DFT results

r2SCAN predicts that huntite-type TbAl3(BO3)4 (at 600 K) has a lattice component of thermal conductivity (κ_l) of 5.1 W/(m·K), a phonon thermal conductivity of the isotopically pure crystal of 5.1 W/(m·K), a lattice contribution to the thermal conductivity with 100 nm grains of 4.6 W/(m·K), a lattice thermal diffusivity of 1.3 mm²/s, a constant-volume heat capacity of 3.80 MJ/(m³ K) and a heat-capacity-weighted mean anharmonic linewidth relative to frequency (%) of 2.4.